DFT results

Cu substituting for Si at the Σ5 (310)[001] symmetric tilt grain boundary in diamond-cubic Si, charge 0, one solute atom per 0.94 nm² by DFT (PBEsol) (remark: not checked against measurements) → energy change on moving the solute from a substitutional site in bulk Si to the most stable segregation site -0.60 eV